Computed values

- freestanding (101)-oriented HfO<sub>2</sub> thin film 8 cation layers thick, cut from the ferroelectric orthorhombic Pca2_1 phase, polar c axis, F⁻ adsorption on the positive face and F-for-O substitution on the negative face, 1 of each per 36 Å² surface cell: one-shot HSE06 on r²SCAN+rVV10 orbitals and geometries (remark: this method missed its lab check; the k-mesh can miss a band edge) ionisation energy (from the bulk band edge, polarization's positive face) 7.83 eV, ionisation energy (from the bulk band edge, polarization's negative face) 8.44 eV
- freestanding (010)-oriented ZrO<sub>2</sub> thin film 6 cation layers thick, cut from the ferroelectric orthorhombic Pca2_1 phase, polarization along c, HCl adsorbed on both sides, 2 per side per 27 Å² surface cell: r²SCAN+rVV10 (remark: not checked against measurements; sensitive to the arrangement of H; the k-mesh can miss a band edge) ionisation energy (mean of both faces) 8.09 eV, electron affinity (mean of both faces) 4.33 eV, calculated band gap (counting any surface states) 3.76 eV
- freestanding (010)-oriented Hf<sub>0.5</sub>Zr<sub>0.5</sub>O<sub>2</sub> thin film 6 cation layers thick, cut from the ferroelectric orthorhombic Pca2_1 phase, alternating hafnium and zirconium planes, polar along c, oxygen atoms added in peroxide form, 1 for every 27 Å² of each face: r²SCAN+rVV10 (remark: the same calculation in HSE06 missed its lab check; the k-mesh can miss a band edge) ionisation energy (from the bulk band edge, face with the higher vacuum level) 7.77 eV, ionisation energy (from the bulk band edge, face with the lower vacuum level) 7.67 eV